crystal, space group, case, expt., method, remark, result
RhVOF₄, Pc, -, -, r2SCAN+U, the magnetic order is undecided, largest atom-resolved magnetic moment 1.71 μ_B; saturation magnetization 0.29 T; abs(P(E_F)) 99 %; energy by which FM order is favored over the best competing order 1 meV per magnetic atom
ScWCu2C, C2/m, -, -, r2SCAN meta-GGA, -, ΔE_f -0.24 eV per atom
sulvanite-type Cu₃TaSe₄, P4̄3m, -, -, derived from the RPA on the volume (on r2SCAN's orbitals), -, ρ_RPA 6.36 g cm⁻³
Nb₂S₃, Pnnm, -, -, r2SCAN+rVV10, the magnetic order is undecided, net magnetic moment μ 0.00 μB per atom
Li₃As, P6₃/mmc, -, formation enthalpy -340 kJ/mol, r2SCAN+rVV10, -, ΔE_f -0.81 eV per atom
AgSc(TeO₃)₂, P3̄m1, -, -, r2SCAN meta-GGA, -, ΔE_f -1.58 eV per atom
Mg₃TiO₅, Cmcm, -, -, r2SCAN meta-GGA, -, net magnetic moment μ 0.00 μB per atom
BaAuBi, F4̄3m, -, -, vdW-DF-cx, -, ΔE_f -0.68 eV per atom
MnCoAl2, Imma, -, -, r2SCAN meta-GGA, -, density 5.46 g cm⁻³; atomization energy per atom 4.15 eV per atom; total DOS at the Fermi energy 0.312 per eV per atom
Bi₄Te₅, C2/m, -, -, r2SCAN+rVV10, -, net magnetic moment μ 0.00 μB per atom
Zn4HfN4, C2/c, -, -, r2SCAN+rVV10, -, volume 12.9 Å^3/atom
CoGeMo₂Se₆, P1, -, -, r2SCAN+rVV10, -, net magnetic moment μ 0.00 μB per atom
Ca3Ti2VN6, P-1, -, -, r2SCAN meta-GGA, -, bulk modulus B_0 132 GPa
CaY2Te4, Fd-3m, -, -, r2SCAN+rVV10, -, volume 37.9 Å^3/atom
Ge2B2O7, C2, -, -, r2SCAN meta-GGA, -, volume 11.8 Å^3/atom
Sc₃MgSi, Amm2, -, -, r2SCAN meta-GGA, -, calculated band-gap energy 0.00 eV
Mn₁₁Pb₂As₆, P3̄m1, -, -, r2SCAN meta-GGA, -, μ_0M (r2SCAN) 0.00 T
MnFeSc2O6, P21/m, -, -, r2SCAN+U, -, bulk modulus B_0 186 GPa
Ca₂TiF₆, P3̄1m, -, -, r2SCAN+U, the magnetic order is undecided, net magnetic moment μ 0.22 μB per atom
antiperovskite MgCo3C, Pm-3m, "j: 0.69, double counting: fixed, bands: pbesol, kelvin: 600", -, PBEsol+DMFT at 600 K with J = 0.69 eV and a fixed double counting, -, "magnetic-ion character at the poorer band edge in DMFT, set to 0 if gapless or if a wide band determines the gap 0.00 %"
Cu3VS3, Cmm2, -, -, r2SCAN+rVV10, -, volume 17.6 Å^3/atom
CrNbRuSe6, P-1, -, -, r2SCAN+rVV10, -, ΔE_f -0.71 eV per atom
Mn2GaSi, P-31m, -, -, r2SCAN meta-GGA, -, density 6.19 g cm⁻³; energy above the convex hull of competing phases 91 meV per atom; atomization energy per atom 3.70 eV per atom; total DOS at the Fermi energy 0.39 per eV per atom
Hf3ZrCrFeAl6, R3m, -, -, r2SCAN meta-GGA, -, density 7.34 g cm⁻³; energy above the convex hull of competing phases 7 meV per atom; atomization energy per atom 5.00 eV per atom; total DOS at the Fermi energy 0.55 per eV per atom